Calculated properties

## reaction Ru(tmm)(CO)3* → Ru(tmm)(CO)2* + CO* on Ru(0001) precovered with 10.1 O per nm², 1.59 nm² cell, tmm: trimethylenemethane
RPBE//rev-vdW-DF2 results
E_TS − E(gas-phase reactant): 1.45 eV

## reaction Al(Cp)* → Al* + (Cp)* on Al-terminated θ-CuAl2(001) precovered with 10.9 Al per nm², A = 1.46 nm²
rev-vdW-DF2 results
remark: this method missed its lab check on clean surfaces' barriers
E_TS − E(gas-phase reactant): -1.11 eV

## the reaction O2* → 2 O* on Rh(111) precovered with 1.3 acac per nm², 1.57 nm² cell, acac: acetylacetonate
r2SCAN+rVV10//rev-vdW-DF2 results
remark: the same calculation in rev-vdW-DF2 missed its lab check on clean surfaces' barriers; any barrier to entering the layer is left out; the slab's lower magnetic state isn't used
E_TS − E(gas-phase reactant): -1.67 eV

## loss of one H atom from adsorbed HCOOH to the Mo(110) surface, leaving COOH* and H*, at a fluorine precoverage of 10.7 atoms per nm², A = 1.12 nm²
RPBE//rev-vdW-DF2 results
remark: the layer has a lower arrangement that the search missed; the barrier may be too high, as the path starts above the reactants' lowest state; the layer rearranges into a higher form than its reference, and a lower one may exist; any barrier to entering the layer is left out
E_TS − E(gas-phase reactant): 0.05 eV

## fragmentation of adsorbed HCN into adsorbed CH and one nitrogen adatom on the Si-terminated (112) face of tetragonal MoSi2 with silicon predeposited at an areal density of 16.9 atoms/nm², A = 1.24 nm²
rev-vdW-DF2 results
remark: this method missed its lab check on clean surfaces' barriers; the layer has a lower arrangement that the search missed; the barrier may be too high, as the path starts above the reactants' lowest state; the surface itself rearranges; counts from the reactant's rearranged layer; the top may be too high, as its layer is in a higher form than the reactant's
E_TS − E(gas-phase reactant): -0.59 eV
change in apparent activation energy relative to the clean surface, both measured from the gas phase: 0.01 eV

## the reaction CH3CH2CH3* → CH3CH2CH2* + H* on Si-terminated NbSi2(10-12)
RPBE//rev-vdW-DF2 results
E_TS − E(gas-phase reactant): 1.66 eV

## HCOOH* dissociation into HCO* and OH* on F-precovered Ir(111) (11.6 F/nm²), A = 1.03 nm²
optB88-vdW//rev-vdW-DF2 results
remark: the same calculation in rev-vdW-DF2 missed its lab check on clean surfaces' barriers; any barrier to entering the layer is left out
E_TS − E(gas-phase reactant): -1.08 eV

## the reaction HCl* → Cl* + H* on Si-terminated CoSi2(111) precovered with 10.8 O per nm², 1.12 nm² cell
r2SCAN+rVV10//rev-vdW-DF2 results
remark: the same calculation in rev-vdW-DF2 missed its lab check on clean surfaces' barriers; the layer has a lower arrangement that the search missed; the surface itself rearranges; the layer rearranges into a lower form than its reference; may include a further rebuilding of the surface; only an estimate, as no saddle converged; a reactant or product has no intact minimum
E_TS − E(gas-phase reactant): -0.25 eV
change in apparent activation energy relative to the clean surface, both measured from the gas phase: -0.25 eV